DFT results

compound	space group	case	functional	remark	result
clean (0001) surface of ruthenium	-	tricarbonyl(trimethylenemethane)ruthenium adsorbed on a full inhibitor layer of butylphosphonic acid (bound by BuPO3H2 → PC4H10O3* + ½ H2; 5.7 per nm²), less one molecule per cell,, 1.57 nm² cell	optB88-vdW//r²SCAN+rVV10	not checked against measurements; the reference layer relaxed to a lower form	energy change on adsorption of the intact molecule (negative if bound) -0.61 eV
amorphous SiO2 on amorphous InGaZnO4	-	Si atom (bonded to 4 O at 1.61 to 1.65 Å; 0.2 Å into the amorphous SiO2 from the interface) in a stack	PBEsol ΔSCF on HSE06 geometries	atoms' shifts narrowly missed their lab check; one small model of the interface; the frozen core made Si's shifts 12% too large in test molecules	Si 2p chemical shift from the average binding energy in the bulk-like region of the amorphous SiO<sub>2</sub> -0.21 eV; initial-state ΔBE(Si 2p) vs. mean line in the a-SiO<sub>2</sub> interior 0.27 eV; electronic relaxation contribution to the Si 2p BE shift from the average over interior silicon atoms of the amorphous SiO<sub>2</sub> -0.48 eV
Si<sub>27</sub>C<sub>18</sub>O<sub>45</sub>H<sub>54</sub> model of organosilicate glass (SiCOH) with a methyl-to-silicon ratio of 2:3	-	reaction Si-CH3 + NH3 → Si-NH2 + CH4 of one molecule with one Si-CH3 bond, at one 1.84 Å bond picked as typical, with the attacked Si bonded to 3 O and 1 C, and the leaving C to 3 H and 1 Si at angles of 109°, 110° and 113° to the bond	rev-vdW-DF2 on r²SCAN+rVV10 geometries	the same calculation in r2SCAN+rVV10 missed its lab check on reaction energies; the glass is a bond-switching model	ΔE<sub>r</sub> (free gas + empty glass → reacted glass + free gaseous byproduct, < 0 if favorable) -0.63 eV
PtAl2	Fm-3m	(210) surface, outer planes as cut: Pt/Al2/Pt/Al2 at depths of 0.0/0.7/1.3/2.0 Å	r²SCAN+rVV10//rev-vdW-DF2	not checked against measurements	surface energy per unit area (at mid-range chemical potentials) 2.1 J m-2
α-Ca	-	(110) top surface, current along [1-10], single crystal with fully diffuse surfaces	r²SCAN + a Boltzmann size-effect model	not checked against measurements	square-wire resistivity at 295 K and 5 nm linewidth 30.6 μΩ·cm; square-wire resistivity at 295 K and 10 nm linewidth 18.4 μΩ·cm; square-wire resistivity at 295 K and 20 nm linewidth 12.1 μΩ·cm
H<sub>2</sub>O adsorption on isolated single-layer h-BN without a substrate	-	coverage 0.74 per nm², intact	HSE06-D3//r²SCAN+rVV10	not checked against measurements	adsorption energy (negative if bound) -0.13 eV
gas-phase reaction TaCl5(CO) → TaCl5 + CO	-	-	PBE0-D3(BJ)	not checked against measurements	reaction enthalpy for bond cleavage at 298 K 41.6 kJ/mol; entropy of reaction at 298 K and 1 bar 144 J/(mol K)
perovskite-type SrTiO<sub>3</sub> in which lanthanum replaces 1 of the strontium atoms and gallium replaces 1 of the titanium atoms in 8 formula units	-	one quasi-random cell, stress-free, space group P1, pseudocubic axes a ≤ b ≤ c, single domain at 0 K and fixed strain	r²SCAN+rVV10 with PBEsol's Born charges and ε∞	this method missed its lab check; a very soft mode makes the permittivity uncertain along one axis; functionals disagree on how polar it is; the cell is polar, so this may be a frozen ferroelectric's response; its symmetry isn't settled; omits the quantum motion that keeps real SrTiO3 non-polar	average static permittivity ⟨ε<sub>s</sub>⟩ 343; static ε<sub>r</sub> (E ∥ a) 294; static permittivity ε<sub>b</sub> 362; c-axis static dielectric constant 373
ε-Au<sub>3</sub>In	-	(101) top surface, current along [010], single crystal with fully diffuse surfaces, with the a axis shorter than b	r²SCAN + a Boltzmann size-effect model	not checked against measurements; its bulk resistivity comes from a calculation that missed its lab check	square-wire resistivity at 295 K and 5 nm linewidth 29.9 μΩ·cm; square-wire resistivity at 295 K and 10 nm linewidth 21.1 μΩ·cm; square-wire resistivity at 295 K and 20 nm linewidth 16.5 μΩ·cm
one H2 molecule on free-standing monolayer 1H-WSe2 with two Se vacancies, one in each face and as close as they can be	-	at the transition state for passing through	r²SCAN+rVV10	the gas bonds to the opening on its way, and may stay there; the molecule splits and forms again on the way; the molecule can also react with the sheet	harmonic wavenumber ν̃ of the highest-frequency guest mode (rigid membrane) 3500 cm-1; 2nd largest harmonic wavenumber from the guest-only partial Hessian (sheet frozen) 1096 cm-1; harmonic wavenumber ν̃ of the 3rd highest guest mode (rigid sheet) 641 cm-1; harmonic vibrational wavenumber ν̃ of the guest, 4th highest mode, host atoms frozen 532 cm-1; harmonic vibrational wavenumber ν̃ of the guest, 5th highest mode, host atoms frozen 436 cm-1; imaginary frequency along the reaction coordinate with the sheet fixed 684 cm-1
Br⁺ fragment ion production via e⁻ + GeBr<sub>3</sub> → GeBr<sub>2</sub> + Br⁺ + 2e⁻ in the gas phase	-	-	B2GP-PLYP-D3(BJ)//ωB97X-D3(BJ)	not checked against measurements	0 K thermochemical threshold energy 13.17 eV
rutile SnO<sub>2</sub>	-	O vacancy defect (v<sub>O</sub>), in its lowest form at each charge	HSE06	the supercell may bias an open shell's anisotropy; not checked against measurements	linear strain dependence of the formation energy under in-plane biaxial tension on (001), defect charge +1, Fermi level pinned at the valence band edge -15 meV/%; first derivative of the defect formation energy with respect to tensile strain, [100] uniaxial stress, q = +1, Fermi level pinned at the top of the valence band -3 meV/%
NH3 adsorbed on amorphous HfO2 with 6.7 OH per nm²	-	coverage 0.84 per nm², intact	r²SCAN+rVV10	not checked against measurements; one small patch, and a learned potential made the glass	adsorption energy (negative if bound) -1.06 eV
wurtzite AlN	P63mc	B on Al's site, in its lowest form at each charge	r²SCAN	not checked against measurements	minimum principal component of the elastic dipole tensor for q = 0 (positive = expansive) -13.6 eV; intermediate eigenvalue of the elastic dipole tensor in charge state 0 (positive for lattice expansion) -13.6 eV; highest principal component of the elastic dipole tensor, P<sub>max</sub> (charge state 0, positive for expansion of the host) -12.3 eV
the gas-phase reaction BMe2(OEt) → BMe(OEt) + Me	-	-	ωB97M-V//PBE0-D3(BJ)	not checked against measurements	reaction enthalpy for bond cleavage at 298 K 436.2 kJ/mol; ΔG (298 K, 1 bar) 386 kJ/mol; ΔG (500 K, 1 bar) 351 kJ/mol; ΔG (700 K, 1 bar) 316 kJ/mol
adsorbed H<sub>2</sub>O on Si-terminated NbSi<sub>2</sub>(10-12)	-	-	detailed balance with unit sticking on rev-vdW-DF2	this method missed its lab check on binding energies	lg(k<sub>des</sub>/s⁻¹) at T = 200 °C 10.6; lg(k<sub>des</sub>/s⁻¹) at T = 300 °C 11.3; lg(k<sub>des</sub>/s⁻¹) at T = 400 °C 11.7
Ta(NtBu)(NEt2)3 adsorbed on bare W(110)	-	coverage 0.67 per nm², intact	rev-vdW-DF2	-	closest bonding distance of adsorbate Ta to surface W 2.95 angstrom
the gas-phase dissociative electron attachment e⁻ + Ti(MeCp)F3 → Ti(MeCp)F2 + F⁻	-	-	PBE0-D3(BJ)//ωB97X-D3(BJ)	not checked against measurements	0 K thermochemical threshold energy 2.00 eV
gas-phase dissociative ionization e⁻ + Sn(tBu)(NMe2) → Sn(NMe2) + tBu⁺ + 2 e⁻	-	-	B2GP-PLYP-D3(BJ)//ωB97X-D3(BJ)	not checked against measurements	0 K thermochemical threshold energy 8.65 eV
WTe<sub>2</sub>	Pmn2<sub>1</sub>, orthorhombic	r2SCAN structure, axes a < b < c	r²SCAN	without dispersion, so weakly bound layers or chains may lie too far apart; its Fermi surface is small, so slight doping could change this greatly	ρλ along the a axis at constant λ 177 ×10⁻¹⁶ Ω m²; b-axis ρ₀λ figure of merit in the constant-mean-free-path approximation 148 ×10⁻¹⁶ Ω m²; (ρ₀λ)_c, constant mean free path 820 ×10⁻¹⁶ Ω m²; ρ·λ (constant-MFP model, with ρ taken as 3/Tr σ) 220 ×10⁻¹⁶ Ω m²
(-111) surface of β-ZrF<sub>4</sub>	-	ligand transfer F* + Si(CH3)4 → CH3* + SiF(CH3)3, which hands CH3 to a top Zr atom (originally bonded to 6 F), 1.80 nm² cell	r²SCAN+rVV10	-	interatomic C-Zr distance in the activated complex (bond made by the reaction) 2.36 angstrom; interatomic Si-F distance in the activated complex (bond made by the reaction) 1.96 angstrom; silicon-carbon distance in the transition-state geometry, for the bond that breaks 2.34 angstrom; fluorine-zirconium distance in the transition-state geometry, for the bond that breaks 2.06 angstrom; lower bound on the imaginary frequency of the first-order saddle point 217 cm-1
NiSi	Pnma, orthorhombic	freestanding (010) thin film (t = 1.17 nm), 7 atomic layers, with 3.5 N atoms/nm² adsorbed in an ordered layer on the top face	RPBE on rescaled r²SCAN geometries	this method missed its lab check on elements' work functions	electron work function W, mean of the top and bottom sides 4.58 eV
intermediate in the aqueous cleavage of the Si-Si bond of SiH2-Si on an edge of a ten-atom cage cut from silicon and capped with H, as on a (100) face (a cluster model of silicon) by water	-	3 further explicit waters, in pure water, direct path with no adduct; at this point: with the bond broken and a new group on the center	B3LYP-D4/C-PCM	-	Si–Si(leaving group) distance 4.265 angstrom; length of the new Si-O bond 1.672 angstrom; angle between the newly bound group and the leaving group at the reaction center 41 deg
SiO<sub>2</sub>(101) surface (α-cristobalite) bearing 4.9 OH/nm² as single silanols	-	reaction O-Hf(NEt2)3* + H2S → O-Hf(NEt2)2(SH)* + HNEt2 (co-reactant's ligand exchange; following O-H* + Hf(NEt2)4 → O-Hf(NEt2)3* + HNEt2; the grafted Hf is bonded to one O and one OH of the surface), 1.63 nm² cell	RPBE//r²SCAN+rVV10	not checked against measurements	reactant adsorption energy (negative if bound) -0.02 eV; energy change on going from the separated reactants to the separated products -0.81 eV; reaction energy from separated reactants to separated products, best site found -1.24 eV; reaction energy to the adsorbed product state, referenced to the separated reactants, before desorption 0.02 eV; desorption energy of the gas-phase product -0.83 eV